Calculated properties

rhombohedral AgLaSeTe (11-20) (#166), 4.7 Å film by DFT-HSE06 → surface energy 0.34 J/m2
Cu2ZnSnSeTe3 (Cm), (010) surface, 8.5 Å film by DFT-r2SCAN → surface energy 0.49 J/m2
monoclinic ordered InP0.5As0.5 (010) (#8), 10.6 Å film by HSE12 (remark: doubtful: it includes the strain energy of another functional's geometry) → surface energy 0.63 J/m2
trigonal Mo2Ti (10-11) (#164), 8.9 Å film by r2SCAN+rVV10+SOC (remark: doubtful: it includes the strain energy of another functional's geometry) → surface energy 3.08 J/m2
hexagonal InScS2 (11-20) (#194), 9.2 Å film by PET-OMat-S (machine-learned potential) → surface energy 0.51 J/m2
InAl4As3Sb2 (Cm), (010) surface, 6.3 Å film by PET-OMat-S+D3(BJ) (machine-learned potential) → surface energy 0.80 J/m2
Ta4Ir5Zn (P4/mmm), (110) surface, 8.1 Å film by DFT-HSE06 (remark: doubtful: it includes the strain energy of another functional's geometry) → surface energy 2.88 J/m2
orthorhombic Zn2HgMg2Te5 (100) (#44), 8.9 Å film by DFT-r2SCAN → surface energy 0.29 J/m2
cubic Al2IrCr (110) (#225), 6.4 Å film by BEEF-vdW (remark: doubtful: it includes the strain energy of another functional's geometry) → surface energy 1.82 J/m2
monoclinic AgLa2Si (010) (#11), 6.6 Å film by DFT-r2SCAN → surface energy 0.94 J/m2
monazite-type lead selenate (001), 10.5 Å film by mBEEF (remark: doubtful: it includes the strain energy of another functional's geometry) → surface energy 0.25 J/m2
tetragonal CuZr2Hf (110) (#123), 4.4 Å film by HISS (remark: doubtful: it includes the strain energy of another functional's geometry) → surface energy 1.66 J/m2
TlNiGaF6 (P312), (11-20) surface, 7.8 Å film by r2SCAN+rVV10 (remark: doubtful: it includes the strain energy of another functional's geometry) → surface energy 0.63 J/m2
hexagonal SnZr4C2Sb (11-20) (#187), 8.4 Å film by PET-OMat-S (machine-learned potential) → surface energy 1.69 J/m2
monoclinic In2Nb5 (100) (#12), 9.9 Å film by HISS (remark: doubtful: it includes the strain energy of another functional's geometry) → surface energy 2.24 J/m2
tetragonal Cu7Ag2 (001) (#139), 15.2 Å film by MACE-MPA-0 (machine-learned potential) → surface energy 0.73 J/m2
orthorhombic Hg2Cd3SeTe4 (100) (#44), 6.8 Å film by PBEsol+D3(BJ) (remark: doubtful: it includes the strain energy of another functional's geometry) → surface energy 0.52 J/m2
rhombohedral Zn3BeSe4 (11-20) (#160), 9.7 Å film by WC (remark: doubtful: it includes the strain energy of another functional's geometry) → surface energy 0.38 J/m2
tetragonal SnAu3Sb2 (100) (#139), 6.0 Å film by DFT-PBEsol → surface energy 0.70 J/m2
cubic Cd2AgCe (110) (#225), 5.0 Å film by r2SCAN+SOC (remark: doubtful: it includes the strain energy of another functional's geometry) → surface energy 0.73 J/m2
PtNiAgAl3 (P3m1), (11-20) surface, 7.2 Å film by PET-OMat-S (machine-learned potential) → surface energy 1.14 J/m2
hexagonal cesium nickel tribromide (CsNiBr3) (#194), (11-20) slab, 14.8 Å film by r2SCAN+rVV10 (remark: doubtful: it includes the strain energy of another functional's geometry) → surface energy 0.25 J/m2
Al2GeO5 (Cmcm), (001) surface, 9.4 Å film by SCAN (remark: doubtful: it includes the strain energy of another functional's geometry) → surface energy 1.57 J/m2
tetragonal CuAgYLa (110) (#99), 7.5 Å film by DFT-HSE06 (remark: doubtful: it includes the strain energy of another functional's geometry) → surface energy 0.93 J/m2
tetragonal AlPt7Ge2 (100) (#139), 6.0 Å film by r2SCAN+D3(BJ)-ATM → surface energy 1.89 J/m2
monoclinic CdFrI3 (001) (#12), 12.2 Å film by HSE03 (remark: doubtful: it includes the strain energy of another functional's geometry) → surface energy 0.04 J/m2
tetragonal SnRuSc2 (110) (#123), 6.8 Å film by vdW-DF-cx (remark: doubtful: it includes the strain energy of another functional's geometry) → surface energy 1.62 J/m2
tetragonal AlMnSi (110) (#107), 8.5 Å film by DFT-r2SCAN → surface energy 1.65 J/m2
orthorhombic NiSrF4 (010) (#36), 14.3 Å film by DFT-PBEsol (remark: not the ground state) → surface energy 0.38 J/m2
rhombohedral Ge2Te3 (11-20) (#166), 8.1 Å film by SevenNet-l3i5 (machine-learned potential) → surface energy 0.19 J/m2
monoclinic In2Sr2O5 (100) (#12), 19.2 Å film by DFT-PBEsol → surface energy 0.61 J/m2
monoclinic AuLiP2 (010) (#12), 11.3 Å film by DFT-r2SCAN → surface energy 0.84 J/m2